First-principles data

We ran HSE06 on a V_O–N complex (2 N in place of 2 O next to the vacancy) near the a-SiO₂/a-InGaZnO₄ interface in model 2 (0.5 Å from interface 2 on the amorphous InGaZnO₄ side) (remark: one site in one model; a metastable level; involves a charge at which two N have bonded as N2 or its anion; the defect moves or rebonds away from this site; a nearby site is lower; a lower state of another sort isn't counted; includes a wider rearrangement of the stack; an unsure charge correction; this method missed its lab check) and found that its Et − Ev (+5/+4), a-InGaZnO₄ is 1.49 eV.